Computed values

When the reaction Mn* + 2 Cl* + 2 H2O(g) → Mn vacancy + Mn(OH)2(g) + 2 HCl(g) at a top Mn atom (originally bonded to 5 Cl) on (101̄4) MnCl₂ (A = 1.58 nm² per surface cell) is calculated with RPBE//r2SCAN+rVV10 (remark: r2SCAN+rVV10 missed its lab check on which materials etch), the net reaction energy per atom removed is 2.77 eV.